DFT results

Q: What does r2SCAN meta-GGA give for tetragonal InIr2Zr2 (space group #127)?
A: The free-carrier plasma energy without interband screening is 4.24 eV, the lowest unscreened intraband plasma energy over electric-field directions is 4.09 eV, the lowest-energy plasmon is 13.92 eV, the percentage of solar radiation absorbed by an opaque slab is 41 %, the T_lum (film thickness 10 nm) is 24 % and the spectral width of the hyperbolic regime is 0.00 eV.

Q: What does r2SCAN meta-GGA give for tetragonal Au2LaBa (space group #123)?
A: The free-carrier plasma energy without interband screening is 4.54 eV, the lowest unscreened intraband plasma energy over electric-field directions is 4.22 eV, the lowest-energy plasmon is 9.96 eV, the plasmonic quality factor −ε_1/ε_2 at 633 nm is 0.49, the percentage of solar radiation absorbed by an opaque slab is 42 % and the T_lum (film thickness 10 nm) is 51 %.

Task: estimate the r2SCAN meta-GGA result for Y2Pd4In3 (space group Cmce).
Answer: free-carrier plasma energy without interband screening 3.88 eV, lowest unscreened intraband plasma energy over electric-field directions 3.70 eV, lowest-energy plasmon 11.72 eV, plasmonic quality factor −ε_1/ε_2 at 633 nm 0.49, percentage of solar radiation absorbed by an opaque slab 37 % and T_lum (film thickness 10 nm) 36 %

Task: estimate the r2SCAN meta-GGA result for tetragonal Pt4TaMg3 (space group #123).
Answer: free-carrier plasma energy without interband screening 5.70 eV, lowest unscreened intraband plasma energy over electric-field directions 5.41 eV, lowest-energy plasmon 16.15 eV, plasmonic quality factor −ε_1/ε_2 at 633 nm 0.64, percentage of solar radiation absorbed by an opaque slab 32 % and T_lum (film thickness 10 nm) 27 %